one adsorbed Sb atom on an Rh(111) substrate | DFT-PBEsol | nearest-neighbor Rh distance at the saddle point of the minimum-barrier hop: 2.50 Å | adatom height at the transition state of the easiest hop, relative to the clean surface's outermost atom: 2.06 Å | Bader charge at the transition state for the most favourable hop: 0.44 e | abs(ms) of the adatom from Hirshfeld partitioning, saddle point of the lowest-barrier hop: 0.00 Bohr magnetons